Crystal  Functional  Remark  Result
lone W adatom on the Ni-alloyed Ta(110) surface, with Ni in 25% of top-layer sites  r2SCAN+rVV10  not checked against measurements; the adatom is metastable, as it's lower once it enters or rearranges the surface; it may sink or react before it hops; the slab's magnetism may be an artefact; the added element's arrangement is assumed  E<sub>a</sub> for hopping along the fast-diffusion direction 1.916 eV; barrier for replacement of a surface-layer atom by the adatom (exchange process) 0.071 eV
Co adatom on single-layer 1T-HfSe<sub>2</sub>  HSE06//r2SCAN+rVV10  the same calculation in r2SCAN+rVV10 missed its lab check on barriers; the program warned about an electronic state; may depend on the cell and k-mesh; functionals disagree on its spin  E<sub>a</sub> for hopping along the fast-diffusion direction 0.453 eV
a single Ge adatom on Al(100)  DFT-PBEsol  the same calculation in r2SCAN+rVV10 missed its lab check on barriers  E<sub>a</sub> for hopping along the fast-diffusion direction 0.790 eV; barrier for replacement of a surface-layer atom by the adatom (exchange process) 0.621 eV
a single Re adatom on Hf(0001)  DFT-PBEsol  the same calculation in r2SCAN+rVV10 missed its lab check on barriers  E<sub>a</sub> for hopping along the fast-diffusion direction 0.351 eV
single Ir adatom on monolayer MoSe<sub>2</sub>  rev-vdW-DF2  the same calculation in r2SCAN+rVV10 missed its lab check on barriers  E<sub>a</sub> for hopping along the fast-diffusion direction 1.121 eV
Zr/Ru(0001) (single adatom)  DFT-PBEsol  the same calculation in r2SCAN+rVV10 missed its lab check on barriers  E<sub>a</sub> for hopping along the fast-diffusion direction 0.386 eV
isolated Co adatom on Co(0001) with 0.25 ML O  r2SCAN+rVV10  not checked against measurements; the added element's arrangement is assumed  E<sub>a</sub> for hopping along the fast-diffusion direction 0.688 eV
lone W adatom on the Pd-alloyed Cu(100) surface, with Pd in 25% of top-layer sites  RPBE  not checked against measurements; functionals disagree on its spin; the added element's arrangement is assumed  E<sub>a</sub> for hopping along the fast-diffusion direction 0.730 eV; barrier for replacement of a surface-layer atom by the adatom (exchange process) 0.365 eV
Re/Ti(0001) (single adatom)  r2SCAN+rVV10  this method missed its lab check on barriers  E<sub>a</sub> for hopping along the fast-diffusion direction 0.208 eV
a single Al adatom on monolayer MoTe2  rev-vdW-DF2  the same calculation in r2SCAN+rVV10 missed its lab check on barriers; the program warned about an electronic state  E<sub>a</sub> for hopping along the fast-diffusion direction 0.172 eV
Ga adatom on single-layer 1T-HfS<sub>2</sub>  HSE06//r2SCAN+rVV10  the same calculation in r2SCAN+rVV10 missed its lab check on barriers; the program warned about an electronic state; may depend on the cell and k-mesh  E<sub>a</sub> for hopping along the fast-diffusion direction 0.114 eV
a single S adatom on Zn(0001)  r2SCAN+rVV10  this method missed its lab check on barriers  E<sub>a</sub> for hopping along the fast-diffusion direction 0.388 eV
single S adatom on bare CoSi2(111), ending in a Si-Co-Si trilayer  RPBE  the same calculation in r2SCAN+rVV10 missed its lab check on barriers  E<sub>a</sub> for hopping along the fast-diffusion direction 0.395 eV
single Au adatom on monolayer WS<sub>2</sub>  DFT-PBEsol  the same calculation in r2SCAN+rVV10 missed its lab check on barriers  E<sub>a</sub> for hopping along the fast-diffusion direction 0.008 eV
lone Co adatom on the Pb-alloyed Mo(110) surface, with Pb in 25% of top-layer sites  r2SCAN+rVV10  not checked against measurements; the adatom is metastable, as it's lower once it enters or rearranges the surface; the added element's arrangement is assumed  E<sub>a</sub> for hopping along the fast-diffusion direction 0.967 eV
single Ir adatom on monolayer WSe<sub>2</sub>  DFT-PBEsol  the same calculation in r2SCAN+rVV10 missed its lab check on barriers  E<sub>a</sub> for hopping along the fast-diffusion direction 1.224 eV
a single H adatom on bare anatase TiO2(101)  rev-vdW-DF2  the same calculation in r2SCAN+rVV10 missed its lab check on barriers  E<sub>a</sub> for hopping along the fast-diffusion direction 0.686 eV; activation energy for surface diffusion by hopping, second-lowest-barrier direction 1.202 eV
Hf/Pd(111) (single adatom)  DFT-PBEsol  the same calculation in r2SCAN+rVV10 missed its lab check on barriers  E<sub>a</sub> for hopping along the fast-diffusion direction 0.126 eV
isolated Cu adatom on 2 ML of pseudomorphic Co on Rh(111)  RPBE  not checked against measurements; the adatom is metastable, as it's lower once it enters or rearranges the surface; the added element's arrangement is assumed  E<sub>a</sub> for hopping along the fast-diffusion direction 0.072 eV; barrier for replacement of a surface-layer atom by the adatom (exchange process) 0.725 eV
a single Sb adatom on Re(0001)  RPBE  the same calculation in r2SCAN+rVV10 missed its lab check on barriers  E<sub>a</sub> for hopping along the fast-diffusion direction 0.118 eV
single Ag atom adsorbed on the Au(111) surface at a biaxial tensile strain of 1.5%  RPBE  not checked against measurements  E<sub>a</sub> for hopping along the fast-diffusion direction 0.079 eV
a single V adatom on bare AlN(10-10)  rev-vdW-DF2  the same calculation in r2SCAN+rVV10 missed its lab check on barriers; assumes that the spin changes freely along the path  E<sub>a</sub> for hopping along the fast-diffusion direction 0.698 eV; activation energy for surface diffusion by hopping, second-lowest-barrier direction 2.099 eV
one Ta adatom on graphene stretched biaxially by 3%  rev-vdW-DF2  the same calculation in r2SCAN+rVV10 missed its lab check on barriers; a closer site of lower spin may have been missed  E<sub>a</sub> for hopping along the fast-diffusion direction 0.735 eV
a single Pd adatom on Zr(0001)  RPBE  the same calculation in r2SCAN+rVV10 missed its lab check on barriers; the program warned about an electronic state; the slab's magnetism may be an artefact  E<sub>a</sub> for hopping along the fast-diffusion direction 0.222 eV
Mo adatom on single-layer 1T-SnS<sub>2</sub>  r2SCAN+rVV10  this method missed its lab check on barriers; assumes that the spin changes freely along the path  E<sub>a</sub> for hopping along the fast-diffusion direction 1.602 eV
single Al adatom on monolayer h-BN under 3% of biaxial tension  DFT-PBEsol  the same calculation in r2SCAN+rVV10 missed its lab check on barriers  E<sub>a</sub> for hopping along the fast-diffusion direction 0.075 eV
single W atom adsorbed on the Pt(111) surface at a biaxial tensile strain of 1.5%  r2SCAN+rVV10  not checked against measurements; the slab's magnetism may be an artefact  E<sub>a</sub> for hopping along the fast-diffusion direction 0.553 eV; barrier for replacement of a surface-layer atom by the adatom (exchange process) 0.713 eV
Ni/Ag(100) (single adatom)  DFT-PBEsol  the same calculation in r2SCAN+rVV10 missed its lab check on barriers  E<sub>a</sub> for hopping along the fast-diffusion direction 0.965 eV; barrier for replacement of a surface-layer atom by the adatom (exchange process) 0.462 eV
Pt adatom on single-layer 1T-PtSe<sub>2</sub>  rev-vdW-DF2  the same calculation in r2SCAN+rVV10 missed its lab check on barriers  E<sub>a</sub> for hopping along the fast-diffusion direction 0.086 eV
Bi adatom on single-layer 1T-ZrS<sub>2</sub>  rev-vdW-DF2  the same calculation in r2SCAN+rVV10 missed its lab check on barriers; assumes that the spin changes freely along the path  E<sub>a</sub> for hopping along the fast-diffusion direction 0.243 eV
a single Pt adatom on bare wurtzite ZnO(10-10)  rev-vdW-DF2  the same calculation in r2SCAN+rVV10 missed its lab check on barriers; the adatom is metastable, as it's lower once it enters or rearranges the surface  E<sub>a</sub> for hopping along the fast-diffusion direction 0.432 eV; activation energy for surface diffusion by hopping, second-lowest-barrier direction 1.302 eV
Y/Ir(100) (single adatom)  RPBE  the same calculation in r2SCAN+rVV10 missed its lab check on barriers  E<sub>a</sub> for hopping along the fast-diffusion direction 0.660 eV